Crystal; Symmetry; System; Method; Volume [Å³/atom]
tetragonal ZrNiAgSi₂ (zirconium nickel silver silicide); I-4m2, tetragonal; -; DFT (PBEsol); 14.9
orthorhombic Cu₃AsSeS₃; Amm2, orthorhombic; -; DFT (PBEsol); 18.7
NaLiCuF6; P312; -; DFT (PBEsol); 12.1
orthorhombic CSe; Pnma, orthorhombic; under 1 GPa; HSE06+D3; 26.7
SrIrNi; Imma; +0.8% uniaxial strain along [100]; HSE06 hybrid DFT; 17.8
orthorhombic intermetallic MoPdPt; Cmmm, orthorhombic; -; HSE06 hybrid DFT; 14.9
V3Al; P4/mmm; -; optB88-vdW; 14.1
rhombohedral MnB₂SiO₆; R-3, rhombohedral; -; PET-OMat-S (machine-learned potential); 9.0